{"compound": "ZnMnIn2Br6", "space_group": "P1", "method": "r2SCAN+U+rVV10", "mean combined spin moment of each Mn atom and the polarization it induces [μB]": 5}
{"compound": "rhombohedral KNiPO4", "space_group": "R-3", "method": "r2SCAN+U", "maximum integrated spin magnetization within an atomic sphere [μB]": 1.72}